Within r2SCAN+rVV10, the reaction Ru(tmm)(CO)3 → RuC7H6O3* (in which the surface's O-H bond parts; Ru(tmm)(CO)3 = tricarbonyl(trimethylenemethane)ruthenium) on surface-hydroxylated (1̄11)-oriented monoclinic HfO₂ carrying 2.3 terminally bound and 2.3 bridged OH per nm² (slab cell with a surface area of 1.31 nm²) (remark: not checked against measurements) is found to have a reaction energy from the separated reactants to the adsorbed products of -1.07 eV. Within optB88-vdW//r2SCAN+rVV10, the reaction O-H* + MoO2(acac)2 → O-MoO2(acac)* + Hacac (MoO2(acac)2 = bis(acetylacetonato)dioxomolybdenum) on model native oxide of Cu: Cu₂O(100), bridging OH coverage 5.6 per nm² (slab cell with a surface area of 1.43 nm²) (remark: not checked against measurements; a structure isn't fully relaxed) is found to have a reaction energy from the separated reactants to the adsorbed products of -1.22 eV and a desorption energy E_des of the gas-phase product of 0.48 eV. The reaction O-H* + Mo(PhEt)2 → O-Mo(PhEt)(PhEt·H)* (Mo(PhEt)2 = bis(ethylbenzene)molybdenum) on (0001)-oriented 4H-SiC whose topmost Si atoms each carry one OH (slab cell with a surface area of 0.98 nm²) was studied in rev-vdW-DF2//r2SCAN+rVV10 (remark: not checked against measurements; on the hexagonally stacked one of this polytype's two terraces; the path runs on past a lower product), where its reaction energy from the separated reactants to the adsorbed products equals 1.35 eV. Within rev-vdW-DF2//r2SCAN+rVV10, the reaction [C6H5N]H* + SiH2(NEt2)2 → [C6H5N]SiH2(NEt2)* + HNEt2 (SiH2(NEt2)2 = bis(diethylamino)silane) at a full inhibitor layer of aniline (bound by aniline → C6H6N* + ½ H2; 5.4 per nm²), less one molecule per cell, on bare Cu(111) (1.48 nm² cell) (remark: not checked against measurements) is found to have a reaction energy from the separated reactants to the adsorbed products of 1.79 eV and a reaction energy from the separated reactants to the separated products of 1.41 eV.